DFT results

germanium arsenide (GeAs) (space group #12), (20-1) face by band alignment (HSE06, as a correction to r2SCAN+rVV10) → HER driving force of conduction-band electrons at pH 7 from HSE06 0.00 eV, band-edge overpotential for oxygen evolution χ(O₂) at pH 7 (HSE06) -0.51 eV, HSE06 limiting driving force for water splitting at pH 7 on the most stable surface -0.51 eV
PaNi3 (space group #166) by DFT (r2SCAN) → mass per unit volume 12.19 g/cc, decomposition energy ΔEd (compound minus competing phases) 13 meV per atom, crystal binding energy relative to isolated atoms 5.47 eV per atom, electronic DOS g(EF) 0.95 per eV per atom
osmium disulfide (OsS2) (space group #58), interstitial H (H(i)) by r2SCAN, against HSE06's band edges → H⁺ interstitial formation energy at the valence band edge 1.05 eV
YRh2Ge2 (space group #139) by DFT (r2SCAN) → modulus of elasticity in shear 71 GPa, Young's modulus (Y) 184 GPa
TiV2N (space group #139) by DFT (r2SCAN) → magnetic moment per atom 0.00 μ_B/atom
Sr8Al12PoO24Se (space group #215) by hybrid DFT (HSE06) → calculated Eg (with SOC) 3.03 eV, mass per unit volume 3.43 g/cc, decomposition energy ΔEd (compound minus competing phases) 4 meV per atom
Sr4Zr4O11 (space group #6) by r2SCAN+rVV10 → bulk modulus K 143 GPa
In2BiSb (space group #122) by the RPA on formation and cohesion (on r2SCAN's orbitals) → formation energy E_f at the RPA level -0.08 eV per atom, E_coh (RPA) 2.63 eV per atom
PtC4O2N2H10Cl2 (space group #2), Ir substitutional on Pt (Ir(Pt)) by the study of a defect (r2SCAN+rVV10, against HSE06's band edges) → formation energy of the dopant with the Fermi level at midgap 1.19 eV
Sr2BiFeSe5 (space group #62) by r2SCAN+rVV10 → modulus of elasticity in shear 18 GPa, Young's modulus (Y) 48 GPa
3R-tungsten disulfide, start: r²SCAN by GW (G0W0@r2SCAN) → calculated band gap 1.60 eV; vs lab value: optical gap 2.07 eV (3R)
(01-18) Zr3NbC4 surface (space group #166) by DFT-PBEsol → work function 3.82 eV
FeCo5Ga2 (space group #123) by DFT (r2SCAN) → magnetic moment per atom 1.35 μ_B/atom
Sr2Zn2As3 (space group #12) by r2SCAN+rVV10, with faces that a learned potential relaxed and DFT didn't → formation energy of a 5 nm nanoparticle from MLIP-relaxed slabs (no DFT relaxation) -0.816 eV per atom
(11-21) Ti2Si surface (space group #189) by DFT (r2SCAN) → specific surface energy 2.16 J/m2
Ba6Al2O8(O2) (space group I4/m) by r2SCAN+rVV10 → modulus of elasticity in shear 23 GPa, Young's modulus (Y) 62 GPa